With r2SCAN ΔSCF on r2SCAN+rVV10 geometries, we obtain for a surface Cu atom (bonded to H and 9 Cu; level with the adsorbate-free surface's top heavy atom; one of 2 alike) beside the adsorbed product of the step AlHMe2 → AlMe2* + H* on adsorbate-free Cu(111) (surface concentration Γ = 1.14 nm⁻²) (remark: its lab check passed, but had no case like this; the product may have lower forms) a BE(Cu 2p3/2) relative to the Fermi edge with single-line experimental calibration of 932.69 eV, an E_B(Cu 2p3/2) − E_B(substrate Cu 2p3/2) of -0.12 eV, an initial-state Cu 2p3/2 chemical shift referenced to the substrate signal of -0.19 eV and a final-state relaxation term in BE(Cu 2p3/2) − BE(substrate Cu 2p3/2) of 0.07 eV. Calculations on a surface Cu atom (bonded to O, and to Br of the adsorbate; 0.6 Å below the adsorbate-free surface's top heavy atom) beside reacted HBr (split into Br (on Cu) and H (on O)) on clean Cu2O(111) (surface concentration Γ = 0.81 nm⁻²) with PBEsol ΔSCF on r2SCAN+rVV10 geometries (remark: its lab check passed, but had no case like this; another termination may be more stable; the surface is metastable, as it has a lower form; includes a rearrangement of the slab; its calibration, in a metal, may not carry over; other products may be lower; less sure for a transition metal in a compound) yield a Cu 2p3/2 BE (vs. E_vac of the adsorbate-free surface, one-point calibration to experiment) of 937.62 eV.